Compound, Symmetry, System, Theory, Remark, Result, measured
GaGeTe, R-3m, Vac_Ga defect, HSE06, further charges may be stable, (−1/0) CTL above the VBM 0.03 eV; (−1/0) CTL below the CBM 0.87 eV; (−3/−1) CTL above the VBM 0.80 eV; (−3/−1) CTL below the CBM 0.10 eV, -
cubic Y2O3, Ia-3, Al on Y's site next to Ca on Y's site, r2SCAN, the host may rearrange around Al_Y–Ca_Y(+1), binding energy for Al_Y (q = +2) + Ca_Y (q = -1) ⇌ (Al_Y-Ca_Y) (q = +1) (isolated defects minus complex) 0.77 eV, -
(101)-oriented TmFe2Si2 surface, I4/mmm, "Fe-terminated, with Si beneath", r2SCAN, -, work function Φ 4.4 eV, -
CaSe2O5, Pbca, "F_O defect, Wyckoff 8c, x = 0.1, y = 0.52, z = 0.18", r2SCAN with HSE06 band edges, further charges may be stable, no. of unpaired electrons for defect charge +1 0.00; no. of unpaired electrons for defect charge 0 1; no. of unpaired electrons for defect charge -1 0.00, -
(100)-oriented Ta2O5 surface, Pbam, "O-terminated, with Ta beneath, from the bulk band edges", r2SCAN, -, electron affinity (EA) 3.7 eV, Ta2O5 (phase not stated): electron affinity 3.2 eV
Ba12Ga3O4, Im-3, "(100) surface, ending in 2 Ba over 2 Ba and 4 O and, on the other side, ending in Ba4Ga3 over 2 Ba", r2SCAN+rVV10, -, mean E_surf 0.55 J/m^2; azimuthally averaged mean surface stress (tensile > 0) 0.7 N/m, -
LaSb5O12, R-3m, "Cl_O defect, 18h site at (0.13, 0.87, 0.72), under the most favorable growth conditions for the defect", r2SCAN with HSE06 band edges, -, "formation energy (charge +1, Fermi level at VBM) -0.71 eV; formation energy (charge 0, Fermi level at VBM) 2.92 eV; formation energy (charge -1, Fermi level at VBM) 6.19 eV", -
LiBeP, P4/nmm, P_i defect, HSE06, -, (−1/+1) CTL above the VBM 0.72 eV; (−1/+1) CTL below the CBM 1.05 eV, -